Simulation summary

At the LDA level, SnGe₄Si (Pm) shows an average DOS within approximately ±0.4 eV of the Fermi level of 0.079 states/eV per atom.

According to PBEsol, a neutral La interstitial in LaY4 (R-3m) (35-atom cell, Y-rich) has a defect formation enthalpy ΔH_f of 1.90 eV.